Calculated properties

[r²SCAN] Ca3FeRuS8 (R3m): density of states within about 0.4 eV of the Fermi energy = 0.351 states/eV per atom, spin polarization near the Fermi level = 13.91 %, largest single-site spin moment (m_max) = 3.044 μB
[r²SCAN] ZrTa5C3Ge3 (P3m1): density of states within about 0.4 eV of the Fermi energy = 0.534 states/eV per atom
[r²SCAN] Ca5Ga2P4 (Cmce), at 4 GPa: density of states within about 0.4 eV of the Fermi energy = 0.162 states/eV per atom
[r2SCAN+D3(BJ)] TaCoSe2 (P21/c), at 6 GPa: density of states within about 0.4 eV of the Fermi energy = 0.609 states/eV per atom
[GGA-PBEsol] SiTe2 (Pa-3), +1.6% uniaxial strain along [111]: density of states within about 0.4 eV of the Fermi energy = 0.566 states/eV per atom
[WC] Ru4NiCu3Al8 (Amm2), +1% biaxial strain in the (010) plane, other dimensions held: density of states within about 0.4 eV of the Fermi energy = 0.354 states/eV per atom
[DFT-LDA] In12C2P3N (P1), +2.4% biaxial strain in the (001) plane: density of states within about 0.4 eV of the Fermi energy = 0.285 states/eV per atom
[AM05] Ta15Ru (Pm-3m): density of states within about 0.4 eV of the Fermi energy = 1.171 states/eV per atom
[HSE12s] MoAl5 (P6_322): density of states within about 0.4 eV of the Fermi energy = 0.154 states/eV per atom, total energy with respect to the P321 structure = -3.39 meV atom⁻¹
[GGA-PBEsol] Hf3WO8 (P-4m2): density of states within about 0.4 eV of the Fermi energy = 0.312 states/eV per atom
[HSE] TiRhCoCd (F-43m): density of states within about 0.4 eV of the Fermi energy = 0.194 states/eV per atom
[r2SCAN+D3(BJ)-ATM] Y6P2SbAs3 (Cm): density of states within about 0.4 eV of the Fermi energy = 0.110 states/eV per atom
[GGA-PBEsol] V3Cr4 (R-3), at 2.5 GPa: density of states within about 0.4 eV of the Fermi energy = 0.840 states/eV per atom
[DFT-LDA] Sc4BiSe3 (P2/c): density of states within about 0.4 eV of the Fermi energy = 0.582 states/eV per atom
[GGA-PBEsol] CoPt2Ni8 (C2/m), -0.5% biaxial strain in the (010) plane: density of states within about 0.4 eV of the Fermi energy = 1.378 states/eV per atom, spin polarization near the Fermi level = -57.08 %, largest single-site spin moment (m_max) = 1.882 μB, energy relative to the unstrained structure = 0.478 meV atom⁻¹, mean in-plane normal stress in the tension-positive convention = -1.421 GPa
[TASK] ZrTaGaC (P-6m2): density of states within about 0.4 eV of the Fermi energy = 0.337 states/eV per atom
[GGA-PBEsol] Sn4Zn2S3Se3 (C2/m), at 6 GPa: density of states within about 0.4 eV of the Fermi energy = 0.211 states/eV per atom
[vdW-DF2] N2Te3O2 (C2/c) (remark: doubtful): density of states within about 0.4 eV of the Fermi energy = 0.181 states/eV per atom
[revTPSS] MnAg9Au2 (P4/mmm), on the lattice of MnPd9Au2: density of states within about 0.4 eV of the Fermi energy = 0.322 states/eV per atom, spin polarization near the Fermi level = -31.00 %, largest single-site spin moment (m_max) = 3.933 μB
[GGA-PBEsol] MoCrSb4 (Cm), -1.2% biaxial strain in the (001) plane: density of states within about 0.4 eV of the Fermi energy = 0.526 states/eV per atom, largest single-site spin moment (m_max) = 1.641 μB, energy relative to the unstrained structure = 3.294 meV atom⁻¹, mean in-plane normal stress in the tension-positive convention = -2.305 GPa
[BEEF-vdW] Ru2Cu7Al3 (I-4m2): density of states within about 0.4 eV of the Fermi energy = 0.446 states/eV per atom, spin polarization near the Fermi level = -4.88 %, largest single-site spin moment (m_max) = 0.296 μB
[r²SCAN] Al4V3C6 (R-3m): density of states within about 0.4 eV of the Fermi energy = 0.337 states/eV per atom
[GGA-PBEsol] AgGaSe2 (Pmn2_1): density of states within about 0.4 eV of the Fermi energy = 0.089 states/eV per atom, configurational energy (I-42d ordering taken as zero) = 75.29 meV atom⁻¹
[GGA-PBEsol] NiMn (P4/mmm): density of states within about 0.4 eV of the Fermi energy = 1.074 states/eV per atom, shear modulus (VRH average) = 107.8 GPa, VRH-averaged elastic modulus E = 270.2 GPa, largest single-site spin moment (m_max) = 2.708 μB, νH = 0.253, longitudinal wave speed cL in a polycrystal = 6.155 km s⁻¹